{"formula": "a-SiO2 with 4.1 surface OH sites per nm²", "case": "band of the antisymmetric deformation of CH3 bonded to O (6 modes per cell) at the reacting site after the step O-H* + Si(nPr)(OMe)3 → O-Si(OMe)3* + C3H8, cell area 1.5 nm²", "xc": "r2SCAN+rVV10", "remark": "not checked against measurements; one small patch, and a learned potential made the glass; the product may have lower forms", "infrared intensity (per cell, field normal to the surface) [km/mol]": 13}
{"formula": "Re_6 cluster on the clean m-HfO2(-111) surface", "case": "lowest-energy geometry found, no chemical reaction with the support", "xc": "r2SCAN+rVV10", "remark": "this method missed its lab check; rests on an intact structure that is metastable against reacting with the surface", "binding energy per atom against isolated adatoms (positive if bound) [eV]": 3.13, "energy to detach one atom as an isolated adatom [eV]": 3.61, "energy to split into adsorbed clusters of 4 and 2 atoms [eV]": 4.69, "energy to split into adsorbed clusters of 3 and 3 atoms [eV]": 4.86}